Computed values

formula	symmetry	theory	zz component of the Y electric-field-gradient tensor in its principal axis system [×10²¹ V/m²]	(Vxx − Vyy)/Vzz at the Y site
YMg11Pt	C2/m	r²SCAN	-0.94	0.01